[HSE06-D3(BJ)//r²SCAN+rVV10] a-Al₂O₃ with a surface OH coverage of 7.2 per nm², reaction SiMe3Cl → SiC3H9* + Cl* (SiMe3Cl = chlorotrimethylsilane), cell footprint 1.11 nm² (remark: not checked against measurements; one patch of a glass that a learned potential made; the slab has a lower form): reaction energy (from the separated reactants to the adsorbed products) = -1.00 eV
[optB88-vdW//r²SCAN+rVV10] chlorinated monoclinic HfO2(-111), with 2.3 terminal Cl and 6.9 bridging Cl per nm², reaction Cl* + SiMe3(NMe2) → NMe2* + SiMe3Cl (SiMe3(NMe2) = (dimethylamino)trimethylsilane), 1.31 nm² cell (remark: not checked against measurements; includes the strain of a crowded layer): reaction energy (from the separated reactants to the adsorbed products) = -0.02 eV, reaction energy (from the separated reactants to the separated products) = 0.48 eV, desorption energy of the gaseous product = 0.50 eV
[rev-vdW-DF2] elementary step CH₂NH* → CHNH* + H* on the Ru/Si-terminated (110) surface of RuSi in the CsCl structure type (remark: not checked against measurements): reaction energy (each species adsorbed separately) = 0.17 eV
[RPBE//rev-vdW-DF2] the reaction Mo(NH2)F3* → Mo(NH2)F2* + F* on Mo/N-terminated β-Mo2N(001) (remark: this method puts whole depositions too far uphill): reaction energy (each species adsorbed separately) = 0.22 eV
[rev-vdW-DF2] BNB* dissociation to BN* + B* at the (111) surface of iridium (remark: not checked against measurements): reaction energy (each species adsorbed separately) = 0.93 eV
[ωB97M-V//r²SCAN+rVV10] AlN(0001) with θ(NH₂) = 0.75 and θ(NH₃) = 0.25 per top-layer Al atom, reaction NH2* + Hacac → acac* + NH3 (Hacac = acetylacetone (enol)), cell footprint 1.00 nm² (remark: not checked against measurements; the polar slab has an unscreened field): reaction energy (from the separated reactants to the separated products) = 0.59 eV
[r²SCAN+rVV10//rev-vdW-DF2] the reaction Ru(OH)F4* → RuF4* + OH* on Ru(0001) (remark: this method puts whole depositions too far uphill): reaction energy (each species adsorbed separately) = -0.22 eV
[r²SCAN+rVV10] hydrogenated amorphous silicon carbonitride (SiCN:H) with 39% H (modelled as Si36N22C28H54), reaction Si-H + H2 → Si-H + H2 of one molecule with one Si-H bond, at one 1.48 Å bond picked as typical, with the attacked Si bonded to 1 H, 1 N and 2 C, and the leaving H to 1 Si (remark: this method missed its lab check on reaction energies; the glass is a bond-switching model; an exchange, so it measures only a rearrangement of the glass): reaction energy (from the free gas and the empty glass, with the by-product removed to the gas, negative if favourable) = 0.00 eV
[r²SCAN+rVV10//rev-vdW-DF2] formation of CH₃O* and H* from CH₃OH* on the Mo(110) slab with Cp preadsorbed at a surface density of 2.3 nm⁻², 1.75 nm² of surface per periodic cell (remark: not checked against measurements): reaction energy (each species adsorbed separately) = -1.67 eV
[RPBE//rev-vdW-DF2] Ta(CH₃)(NH)Cl₂* → Ta(CH₃)NCl₂* + H* on the N-terminated ε-TaN(10-11) surface (remark: this method puts whole depositions too far uphill): reaction energy (each species adsorbed separately) = -0.58 eV
[r²SCAN on r²SCAN+rVV10 geometries] regular-density glassy SiO₂ (structure created by bond switching), reaction Si-O + H2O → Si-OH + H-O of one molecule with one Si-O bond, a single 1.64 Å bond, picked for its low product energy, between the attacked Si (bound to 4 O) and the leaving O (bound to 2 Si, bond angle 143°) (remark: the same calculation in r2SCAN+rVV10 missed its lab check on reaction energies; the glass is a bond-switching model): reaction energy (from the free gas and the empty glass, negative if favourable) = -0.78 eV
[r²SCAN+rVV10] a-Si₃N₄ with an areal density of 4.3 per nm² for NH₂ and 4.3 per nm² for NH, reaction B2H6 → B2H6* (in which its B-H bond parts), cell footprint 1.16 nm² (remark: not checked against measurements; its edge-sharing tetrahedra may be unusually reactive; one patch of a glass that a learned potential made; other bonds change too; the slab has a lower form): reaction energy (from the separated reactants to the adsorbed products) = -0.94 eV
[r²SCAN+rVV10] amorphous Ga2O3, reaction Ga-O + H2O → Ga-OH + H-O of one molecule with one Ga-O bond, at one 1.93 Å bond picked for a low transition state, with the attacked Ga bonded to 4 O, and the leaving O to 3 Ga at angles of 93° and 137° to the bond (remark: this method missed its lab check on reaction energies; a learned potential made the glass; other bonds change too; the search is unsure in glasses with a metal; the molecule falls apart with no barrier): reaction energy (from the free gas and the empty glass, negative if favourable) = -1.03 eV
[RPBE//rev-vdW-DF2] the reaction CHCCHCO* → CHCCHC* + O* on Rh(111) (remark: not checked against measurements): reaction energy (each species adsorbed separately) = 0.24 eV
[HSE06-D3(BJ)//r²SCAN+rVV10] hydrogen-covered silicon (110) surface, reaction GaCl3(g) + H* → GaCl2* + HCl(g) (exchange with a surface group; the two bonds swap partners) at a surface Si atom, cell cross-section 1.25 nm² parallel to the surface (remark: not checked against measurements; other bonds change too): reaction energy (from the separated reactants to the separated products) = 0.07 eV, reaction energy (from the separated reactants to the adsorbed products, before desorption) = -0.18 eV, desorption energy of the gaseous product = 0.24 eV
[optB88-vdW//rev-vdW-DF2] the reaction TiCpCl2* → TiCl2* + (Cp)* on Si-terminated C54-TiSi2(111) (remark: this method puts whole depositions too far uphill; the surface itself rearranges): reaction energy (each species adsorbed separately) = 0.41 eV
[optB88-vdW//r²SCAN+rVV10] pristine TiN(100), reaction RuO4 → RuO3* + O* at a full inhibitor layer of N,N-dimethylaniline (bound by PhNMe2 → C8H10N* + ½ H2; 2.2 per nm²), cell footprint 1.78 nm² (remark: not checked against measurements; its electronic state is in doubt): reaction energy (from the separated reactants to the adsorbed products) = -5.14 eV
[optB88-vdW//rev-vdW-DF2] the reaction Al(C2H5)2Br* → Al(C2H5)Br* + C2H5* on Al/Sc-terminated Al3Sc(111) (remark: this method puts whole depositions too far uphill): reaction energy (each species adsorbed separately) = -0.01 eV
[rev-vdW-DF2] WO(C₂H₅)Cl₃* dissociation to WO(C₂H₄)Cl₃* + H* at the (110) surface of tungsten (remark: this method puts whole depositions too far uphill; a bond is so stretched that an adsorbate may be little more than its pieces): reaction energy (each species adsorbed separately) = -0.69 eV
[rev-vdW-DF2] loss of one I atom from adsorbed CH₃I to the surface, forming CH₃* and I*, on Si-terminated MoSi₂(112) in the tetragonal phase (remark: not checked against measurements): reaction energy (each species adsorbed separately) = -2.10 eV
[r²SCAN+rVV10//rev-vdW-DF2] dissociation of adsorbed CH₂CHCH into adsorbed CHCHCH and H on the Al/Ni-terminated NiAl(110) surface (remark: not checked against measurements): reaction energy (each species adsorbed separately) = -0.08 eV
[rev-vdW-DF2] the reaction Nb(CH3)Cl* → NbCl* + CH3* on Si-terminated NbSi2(10-12) (remark: this method puts whole depositions too far uphill): reaction energy (each species adsorbed separately) = -0.58 eV
[rev-vdW-DF2//r²SCAN+rVV10] otherwise clean Si(001)-2×1, reaction Br* + H* → HBr(g) (recombinative desorption) at facing atoms of two dimer rows (Ge-Br and Ge-H), 2.36 nm² cell (remark: not checked against measurements; a bare dimer is flat rather than buckled in some state; a state with two lone dangling bonds may have a lower, spin-polarized form): reaction energy (to the separated products) = 1.48 eV
[rev-vdW-DF2//r²SCAN+rVV10] wz-CoO(0001) with 5.7 bridging OH nm⁻², as a model of the native oxide on cobalt, reaction O-H* + Ru(EtCp)2 → O-Ru(EtCp)* + EtCpH (Ru(EtCp)2 = bis(ethylcyclopentadienyl)ruthenium) at a full inhibitor layer of acetylacetone (enol) (bound by Hacac + OH* → C5H7O2* + H2O; 2.8 per nm²), less one molecule per cell,, cell footprint 1.40 nm² (remark: not checked against measurements; its electronic state is in doubt; other bonds change too; this method nearly closes the oxide's gap): reaction energy (from the separated reactants to the separated products) = 2.06 eV